DFT results

Q: What does r2SCAN ΔSCF on r2SCAN+rVV10 geometries give for a C atom (in C7H5CoO2; bonded to O and Co) of reacted CoCp(CO)2 (inserted into a surface Si-Si bond) on fluorine-passivated Si(100)-2×1 surface with a single F on every dimer atom (coverage 0.85 per nm²) (remark: its lab check passed, but had no case like this; other products may be lower; less sure, as electrons probably drifted into a level that the hole pulls down)?
A: The core-level C 1s binding energy (from the vacuum level of the adsorbate-free surface, calibrated to one measured line) is 292.31 eV.

Q: What does r2SCAN+rVV10 give for wurtzite GaN with Zn on 16.7% of the cation sites and Nb on 8.33% of the cation sites (stress-free, one quasi-random Ga36Zn8Nb4N48 cell) (remark: this method missed its lab check)?
A: The optical permittivity perpendicular to c is 5.96 and the optical permittivity along c is 6.18.

Q: What does r2SCAN+rVV10 give for NF3 adsorbed on Mo(110), with half a layer of O in threefold hollows (2×1) (coverage 0.89 per nm², intact) (remark: at best metastable, as a reacted form is lower in r2SCAN+rVV10)?
A: The net Bader charge on the adsorbate is -0.03 e and the work function change on adsorption is -0.19 eV.

Task: estimate the HISS result for a Zr vacancy defect in monoclinic HfZrO4 [Pc, no. 7] (net spin 1 μB at charge -1 and 0 μB at charge -2) (remark: such barriers missed their lab check, and real ones can be far lower).
Answer: classical capture barrier from the configuration-coordinate curves (electron capture at charge -1) 1.00 eV and Marcus capture barrier (electron capture at charge -1) 0.88 eV